N on O's site in amorphous In-Ga-Zn oxide (In:Ga:Zn = 2:1:3), at an O site originally bonded to Ga at 1.86 Å, Zn at 1.95 Å, Ga at 1.95 Å | HSE06 (relaxed in HSE06) (remark: a learned potential made the glass; not checked against measurements, and a related check on crystals missed; the RPA puts such levels lower in energy; one site in one model; the glass itself moved as HSE06 relaxed it) | charge-state transition level (+1/-1) under the CBM: 0.53 eV